With PBE0-D3(BJ)//ωB97X-D3(BJ), we obtain for the gas-phase protolysis Ti(CH3)2Cp2 + HI → Ti(CH3)2CpI + CpH (remark: the same calculation in ωB97M-V missed its lab check on transition metals' reaction enthalpies) a reaction enthalpy ΔH_r (298 K) of -17.9 kJ/mol.
With HSE06 hybrid DFT, we obtain for the (V_O–Ga_Hf) defect complex in ordered Hf0.5Zr0.5O2 [Pc, no. 7] (O position, neighbour shell 2 Hf + 1 Zr averaging 2.11 Å, spin moment 0 μB at q = +1, 1 μB at q = 0, metastable at q = +1) (remark: one charge is never the lowest (negative U); from an extrapolated curve; such barriers missed their lab check, and real ones can be far lower) a height of the crossing point above the initial-state minimum in the configuration coordinate diagram, electron capture at q = +1 of 0.04 eV.
Calculations on the (V_O–Sr_Hf) defect complex in ferroelectric orthorhombic HfO2 (charge +1, spin 1/2, on the O site with 3 Hf at a mean 2.10 Å, about C1 symmetry, nucleus: Hf with 7 O at 2.07 to 2.23 Å, 2.07 Å from the atom with the most spin) with PBEsol on HSE06 geometries (remark: this charge is never the stable one; the electron may be partly the host's own; the isotropic part lacks core polarization) yield an isotropic hyperfine coupling constant of ¹⁷⁷Hf of -10.3 MHz and a dipolar ¹⁷⁷Hf hyperfine coupling constant T (A∥ = a_iso + 2T) of -0.52 MHz.
With r2SCAN meta-GGA, we obtain for the (Si_C–F_C) defect complex in 4H-SiC (ground-state structure at each charge state q) (remark: not checked against measurements) a P_min (q = 0), lowest principal value of the elastic dipole tensor P_ij (P > 0 for expansion) of 8.6 eV, an intermediate principal elastic dipole component, charge 0 (sign convention: positive = expansive) of 31.3 eV and a maximum eigenvalue of the elastic dipole tensor P_ij for q = 0 (positive = expansive) of 48.0 eV.
With LAK on r2SCAN geometries, we obtain for an O atom (bonded to 2 Ga and 1 Zn; 3.97 Å from the defect) at interstitial H (charge -1; as a hydroxyl; nearest metals Zn at 2.7 Å, Ga at 2.7 Å, Ga at 2.9 Å, In at 2.9 Å and Ga at 3.2 Å) in amorphous 1:3:2 indium-gallium-zinc oxide (remark: such values missed their lab check; a learned potential made the glass; metals trap two of the electrons, and in HSE06 such forms are almost never as stable as charge +1) a ¹⁷O QCC (C_Q) of 4.33 MHz.
With HSE06 ΔSCF, we obtain for a Si atom (bonded to 1 O at 1.87 Å and 3 Si at 2.34 to 2.38 Å; 2.5 Å from the defect's centre; 0.8 Å into the Si0.75Ge0.25 from the interface) at interstitial H (charge +1; 1.2 Å into the amorphous SiO2 from the interface) in a stack of SiO2 on Si0.75Ge0.25(110) strained to Si (remark: atoms' shifts narrowly missed their lab check; one small model of the interface; the frozen core made Si's shifts 12% too large in test molecules) a Si 2p core-level shift (CLS) from the mean binding energy inside the Si0.75Ge0.25 in the absence of the defect of 1.68 eV.
Calculations on the (V_O–V_Ge) defect complex in alpha-quartz GeO2 (charge +1, spin 1/2, about C1 symmetry, nucleus: O with 2 Ge at 1.74 to 1.75 Å, 2.87 Å from the atom with the most spin) with HSE06 hybrid DFT yield a ¹⁷O A_iso of -11.1 MHz, an A_dip(¹⁷O) (A∥ = A_iso + 2A_dip) of -2.66 MHz, a ¹⁷O quadrupole coupling constant of -7.57 MHz, a quadrupole asymmetry parameter of 0.60, a spin density integrated over the atom's Voronoi cell of 0.015 electrons and a N_s↑ − N_s↓ in the atom's PAW sphere of 0.001 electrons.
Calculations on the wet-etch step in which HCl(aq) cleaves the Ga-O bond of Ga(OH)2(H2O)-OZn(OH)(H2O)2 (a cluster standing in for IGZO, ITO or another oxide of In, Ga, Zn or Sn) (with 3 extra explicit solvent waters and 1 molar etchant (already assembled), an alternative to the lowest-lying pathway found, new ligand first attaches to the metal center) with ωB97M-V/C-PCM//B3LYP-D4 (remark: this method missed its lab check; the metal has fewer neighbors than in many solids, so may react far more easily than its film; the metal may hold too few waters; ωB97M-V's barriers on metals are below measured ones; forms with a further bridge, which can be much lower, were left out) yield a maximum Gibbs energy rise from the reactants or any minimum to a later transition state at 25 °C of 63.1 kJ/mol.
With optB88-vdW//rev-vdW-DF2, we obtain for the reaction IrO(EtCp)* → Ir(EtCp)* + O* on Ir(100) (remark: the same calculation in rev-vdW-DF2 missed its lab check; an adsorbate's ring lies on the surface, and has nearly left its metal) a barrier height from the adsorbed reactant to the transition state of 0.57 eV.
With r2SCAN meta-GGA, we obtain for the point defect S_i in TaSi2 [P6222, no. 180] (another low-energy configuration, S with 4 Si and 3 Ta neighbors and 0.83 Å from the closest Si site of the perfect crystal, host Si pushed off-site) a lowest of the three local vibrational mode energies of S (host atoms fixed) of 35 meV, a ħω_2 of S in the frozen host (ω_1 ≤ ω_2 ≤ ω_3) of 43 meV and an energy of the highest of the three local vibrational modes of S in a frozen host lattice of 54 meV.
Calculations on O_i point defect near the interface of a-La2O3 on a-SiO2 (layer: amorphous La2O3, distance from interface 1: 3.2 Å, bonded atoms: 4 La + 1 O (charge +2), 4 La (charge -2)) with HISS (remark: one site in one model; includes a wider rearrangement of the stack; the defect moves or rebonds away from this site; not converged with the cell's size; its depth differs with its charge; the same calculation in HSE06 missed its lab check) yield a defect effective U parameter centered on charge state 0 of 1.02 eV and a defect effective U parameter centered on charge state -1 of -1.17 eV.
With r2SCAN-D4/SMD//B3LYP-D4 with no outer waters, we obtain for the aqueous equilibrium [Sn(C2O4)(OH)2(H2O)2] + C2H2O4 ⇌ [Sn(C2O4)2(H2O)2] + 2 H2O (ligand, in any protonation state: oxalate) (remark: not checked against measurements, and ωB97M-V/SMD's mean absolute error on binding constants is 9.3 log units) a log_10 K (25 °C) of 1.7.
Calculations on the (V_Ga–Sc_Ga) defect complex in alpha-GaN (charge 0, spin 3/2, about Cs symmetry, nucleus: Ga with 4 N at 1.93 to 1.95 Å, 1.93 Å from the atom with the most spin, mean of 2 alike) with HSE06 hybrid DFT (remark: the isotropic part lacks core polarization) yield a smallest-magnitude principal value of the ⁶⁹Ga hyperfine tensor of -32.9 MHz, a middle principal value of A(⁶⁹Ga) by magnitude of -33.4 MHz and a largest-magnitude principal value of the ⁶⁹Ga hyperfine tensor of -33.9 MHz.
Calculations on the recoil ejection of F from the surface of initially clean Mo(100) with 20.2 F atoms added per nm² (F knocked outward at 0° to the surface normal, no atom higher, 1 F-Mo bond to the substrate, 0.79 nm² supercell at 0 K) with r2SCAN molecular dynamics (remark: not checked against measurements) yield an estimated kinetic energy remaining in the outward motion of F once free of the surface, given a recoil of 6.081 eV of 0.31 eV and an estimated kinetic energy remaining in the outward motion of F once free of the surface, given a recoil of 8.01 eV of 2.44 eV.
With r2SCAN + one-dimensional multiphonon theory with HSE06 coupling, we obtain for the point defect Ga_i in cubic GaP (total spin moment of 1 μB in the +2 charge state and 0 μB in the +1 charge state, with a metastable structure in the +1 charge state) (remark: other routes probably dominate; such values missed their lab check badly, and real capture can be far faster) a direct nonradiative multiphonon hole capture cross section at T = 300 K, initial charge state +1 of 1.5e-20 cm².
With r2SCAN with semicore states, we obtain for an O atom (bonded to 4 Zn at 1.90 to 2.02 Å) in amorphous In-Zn oxide (In:Zn = 1:3) (defect-free, quenched sample 6) (remark: such values missed their lab check; a learned potential made the glass) a ¹⁷O QCC (C_Q) of 1.66 MHz.
Calculations on the reaction Si-CH3 + H2S → Si-SH + CH4 of one molecule with one Si-CH3 bond in Si27C18O45H54 model of porous organosilicate glass (SiCOH) with two methyls for every three silicon atoms (scissile bond of 1.84 Å chosen to give a low-energy transition structure, attacked Si center bearing 3 O and 1 C, departing C bearing 3 H and 1 Si, angled 111°, 111° and 112° from that bond) with r2SCAN+rVV10 (remark: barely checked against measurements; the glass is a bond-switching model; probably about 0.2 eV too low, to judge by coupled cluster on molecules) yield a transition state energy E_TS (referenced to the free gas and pristine glass) of 2.05 eV and an activation energy E_a from the lowest-energy pre-reaction state at the bond of 2.38 eV.
Calculations on the cleavage of the Si–O bond by HF in water for the Si(OH)3-OSi(OH)3 cluster model of SiO2 (no additional explicit waters, 1 M etchant, associative pathway) with ωB97M-V/SMD//B3LYP-D4 (remark: this method missed its lab check) yield an electronic part (gas phase) of the Gibbs activation barrier at 25 °C of 64.3 kJ/mol, a solvation contribution to the Gibbs free energy of activation (implicit solvent, 25 °C) of -16.9 kJ/mol, a zero-point energy contribution to the Gibbs free energy of activation at 25 °C of 12.4 kJ/mol, a thermal enthalpy term in the activation free energy at 25 °C of -5.2 kJ/mol and an entropic barrier −TΔS‡ at 25 °C of 39.0 kJ/mol.
With optB88-vdW on rev-vdW-DF2 geometries, we obtain for an ordered monolayer of the phosphonic acid C4H11O3P (R-PO(OH)2 → RPO3* + H2, R = butyl) on pristine Pt(111) (4.28 molecules/nm², 2 per cell) (remark: not checked against measurements; noisy by about 0.05 eV) a work function of the bare surface of 5.99 eV.
Calculations on a Cl atom (bonded to Mo, and to Zn of the surface) of intact adsorbed MoO2Cl2 on adsorbate-free wurtzite-type ZnO(10-10) (adsorption density 0.75 nm⁻²) with HSE06 ΔSCF on r2SCAN+rVV10 geometries (remark: not checked against measurements; partly dissociated, with a bond stretched by over 18%; at best metastable, as a reacted form is lower) yield a Cl 2p3/2 core-electron binding energy shift (ΔCEBE) relative to Cl bound to Mo in an isolated MoO2Cl2 molecule of -2.50 eV.
With HSE06 hybrid DFT, we obtain for the point defect H_O in α-Al2O3 (spin-1/2 defect with net charge -2, off-site H in a vacancy-interstitial-type geometry) a d(H–O) for the 2nd closest O neighboring H or its starting site of 2.16 Å, a spring constant for stretching between hydrogen and the 2nd closest oxygen atom adjacent to it or to its initial position of 3.4 eV/Å², a H–O distance for the 3rd nearest O atom among the neighbors of H and of its initial site of 2.34 Å, a H–O stretching force constant for the 3rd nearest O among the neighbors of H and of its initial site of 1.7 eV/Å², a H–Al distance for the 3rd nearest Al atom among the neighbors of H and of its initial site of 2.49 Å and a H–Al stretching force constant for the 3rd nearest Al among the neighbors of H and of its initial site of 0.2 eV/Å².
Calculations on the reaction CH3* → CH2* + H* on Al-terminated Al3Ti(110) precovered with 8.6 CH3 per nm² (surface cell area 1.4 nm²) with RPBE//rev-vdW-DF2 (remark: the surface itself rearranges; the layer rearranges into a lower form than its reference; an adsorbed state may be short-lived; the layer has a lower arrangement that the search missed; the layer is metastable; only an estimate, as no saddle converged) yield an activation barrier for the back reaction starting from separately adsorbed products of 1.00 eV.
Calculations on a shorted metal-ferroelectric-metal structure of Pca2_1 Hf0.5Zr0.5O2(001) with O-terminated RuO2(100) as top and bottom electrodes (8 cation planes thick, ordered alloy, rutile RuO2 strained to fit the film, abrupt single-domain model, polarization counted from cubic fluorite, with 1/2 O removed for each outermost cation at its top interface, polarized away from the top interface) with spin-polarized r2SCAN+rVV10 on geometries relaxed without spin (remark: not checked against measurements; an energy is sensitive to spin; the reference film became distorted at an interface; includes any change in the interface's reconstruction) yield an O extraction energy from the stoichiometric interface (μ_O from O2 at 0 K, no correction applied) of 2.47 eV per O removed.
Calculations on an ordered monolayer of the carboxylic acid C9H18O2 (R-COOH → RCOO* + ½ H2, R = octyl) on pristine Al(111) (4.15 molecules/nm², 2 per cell) with BEEF-vdW on rev-vdW-DF2 geometries (remark: not checked against measurements; a thicker slab binds a little more weakly) yield a per-molecule reaction energy ΔE_r (from the uncoated surface and gaseous reactant, ΔE_r < 0 favorable) of -2.17 eV.